DFT results

orthorhombic MnTe3U (space group Cmcm)
functional: r²SCAN+rVV10
energy of formation: -0.83 eV/atom

trigonal Fe2MoO9Sr3 (space group P-3m1)
functional: r²SCAN+U
electrons per atom (filled shells, Fe 3d): 5.7
band centre from the valence band top (filled shells, Fe 3d): -5.09 eV
electrons per atom (filled shells, Mo 4d): 3.3
band centre from the valence band top (filled shells, Mo 4d): -4.79 eV
electrons per atom (filled shells, O 2p): 5.1
band centre from the valence band top (filled shells, O 2p): -2.44 eV

orthorhombic HfNi2Zr (space group Amm2)
functional: r²SCAN
bulk modulus: 155 GPa

monoclinic PdRh3Zr4 (space group Pm)
functional: r²SCAN
electrons per atom (filled shells, Zr 4d): 2.9
band centre from the Fermi level (filled shells, Zr 4d): -2.58 eV
electrons per atom (filled shells, Rh 4d): 8.3
band centre from the Fermi level (filled shells, Rh 4d): -3.04 eV
electrons per atom (filled shells, Pd 4d): 9.2
band centre from the Fermi level (filled shells, Pd 4d): -4.10 eV

orthorhombic CaLa2S4 (space group Pnma)
functional: r²SCAN+rVV10
hole mass (along c): 0.53 m_e
hole mass (along b): 4.2 m_e
hole mass (along a): 4.4 m_e

cubic HfPd2Sc (space group Fm-3m)
functional: r²SCAN
absorption of a small sphere in water (400 to 700 nm): 31 μm²/μm³
absorption of a small sphere in water (700 to 1350 nm): 6.3 μm²/μm³

trigonal AuLa2Pd6 (space group P-3m1)
functional: r²SCAN
volume: 19.6 Å³/atom

hexagonal B2ErRh3 (space group P6/mmm)
functional: r²SCAN
reflectance (450 nm): 47 %
reflectance (550 nm): 55 %
reflectance (633 nm): 58 %
reflectance (650 nm): 59 %